Computed values

HSE gives the (100) surface of Pd4Au4Ag (space group I4/mmm) (12.7 Å film) a D(E) averaged from about 0.2 eV below to about 0.2 eV above EF of 0.353 states/eV per atom.
LAK gives neutral P on the Cu site (PCu) in orthorhombic CuMgPI (space group No. 25) (32-atom cell, from the pure elements) (remark: doubtful: it includes the strain energy of another functional's geometry) a defect formation enthalpy ΔHf of 0.14 eV.
r²SCAN-L predicts that a neutral Sb vacancy in Sr3Ca2Sb3 (space group P63/mcm) (32-atom cell) has a D(E) averaged from about 0.4 eV below to about 0.4 eV above EF of 0.387 states/eV per atom.
r²SCAN gives a (11-20)-oriented surface of trigonal In₂CuAgNi₂ (space group No. 156) (6.5 Å film) a nearest-neighbor distance averaged over all atoms of 2.587 angstrom, an extent of the slab's atomic coordinates along the surface normal of 5.265 angstrom and a minimum interatomic distance of 2.524 angstrom.
r²SCAN predicts that a neutral Pd vacancy in ScTiPd2 (space group P4/mmm) (32-atom cell, from the pure elements) has a defect formation enthalpy ΔHf of 2.10 eV.
GGA-PBEsol gives a (001)-oriented surface of B20 NiSi (8.9 Å film) a D(E) averaged from about 0.2 eV below to about 0.2 eV above EF of 0.313 states/eV per atom.
r²SCAN+SOC gives a neutral Ta-on-Ti antisite (site 3 of 3) in Ti3Ta4SiC4 (space group P3m1) (48-atom cell) a D(E) averaged from about 0.4 eV below to about 0.4 eV above EF of 0.465 states/eV per atom.
SevenNet-0 (machine-learned potential) gives Cu4InGaAl2S8 (space group Amm2) a modulus of rigidity (Hill average) of 27.10 GPa, a modulus of elasticity (Hill average) of 72.17 GPa, a Γ-point frequency of the computational cell's topmost phonon branch of 414.0 cm-1, a formation energy referenced to the I-42m phases of Cu₂InAlS₄ and Cu₂GaAlS₄ of 3.273 meV atom⁻¹, a Voigt-Reuss-Hill Poisson ratio ν_VRH of 0.332 and a polycrystalline longitudinal sound velocity of 5.190 km/s.